Computed values

r2SCAN+rVV10 predicts that the (100) face of CaGa₂O₄ [No. 227] (remark: may be polar) has a γ_surf of 1.54 J/m^2.
r2SCAN+rVV10 gives the (100) face of Pb₁₈TiGeO₂₂ [No. 79] a γ_surf of 0.63 J/m^2.